DFT results

Calculations on hexagonal LaCuO$_2$ [P6$_3$/mmc] with SevenNet-l3i5 (machine-learned potential) yield a single-crystal elastic constant C44 of 10.35 GPa, a maximum phonon frequency at Γ (simulation cell) of 705.3 1/cm and a Poisson's ratio from the Hill-averaged bulk and shear moduli of 0.392.
With DFT-HSE06, we obtain for rhombohedral MgHgZn$_2$S$_4$ [R3m] (+2.4% biaxial strain parallel to (0001)) a (0001) out-of-plane strain of -1.677 %.
With DFT-r2SCAN, we obtain for trigonal Th$_2$NSbO [P3m1] a crystallographic density D$_x$ of 9.451 g/cm³, a ⟨d$_{NN}$⟩ of 2.525 Å, a lattice parameter along the a axis of 4.113 Å, a unit cell dimension c of 7.385 Å and an average Sb-site bond length (12 nearest neighbors) of 3.467 Å. As measured, Th2NSbO ((Na0.25Bi0.75)2O2Cl type, I4/mmm) has a density of 9.76 g/cm³ (oxygen saturated, X-ray density).
Calculations on ScInPbCl6 [P312] with DFT-PBEsol (remark: doubtful) yield a directional harmonic mean hole mass ⟨1/m$_h$*⟩⁻¹ of 1.639 m0.
Calculations on hexagonal Ti$_6$HfSiC$_4$ [P$\bar{6}$m2] with DFT-r2SCAN yield a room-temperature resistivity of 34.6 μΩ·cm.
Calculations on monoclinic KLiBe$_2$P$_2$ [C2/m] with DFT-r2SCAN yield a maximum phonon frequency at Γ (simulation cell) of 651.4 1/cm.
Calculations on hexagonal SnNi$_3$Ge$_2$ [P6/mmm] with DFT-PBEsol yield a bulk elastic modulus of 146 GPa.
With r2SCAN+rVV10, we obtain for rhombohedral Fe$_3$Mo$_3$Ge$_2$ [R32] an average DOS within approximately ±0.4 eV of the Fermi level of 0.692 states/eV per atom, a DOS spin polarization near E$_F$ of 5.98 % and a largest on-site spin moment of 2.579 μ_B.